[rev-vdW-DF2] α-cristobalite SiO2(101) with 4.9 single silanols per nm², band of the Si-O stretch of OH bonded to Si (mixed with the bend of OH bonded to Si; motion of the slab's own bonds; the higher in wavenumber of 2 such; 5 modes per cell) at the reacting site after the step O-MoOCl3* + H → O-MoOCl2* + HCl (earlier: MoOCl4 binds at O-H and loses Cl as HCl), 1.6 nm² cell (remark: not checked against measurements; the product may have lower forms): infrared intensity (per cell, field normal to the surface) = 6.4 km/mol